DFT results

compound & space group & functional & result \\
\hline
orthorhombic AuY₂Te & No. 63 & r2SCAN+rVV10 & mean Bader charge (Y) 1.72 e; mean Bader charge (Au) -1.95 e; mean Bader charge (Te) -1.48 e \\
monoclinic Ba₂MgP₂O₈ & No. 14 & DFT-r2SCAN & mean Bader charge (Ba) 1.68 e; mean Bader charge (Mg) 1.78 e; mean Bader charge (P) 3.86 e; mean Bader charge (O) -1.61 e \\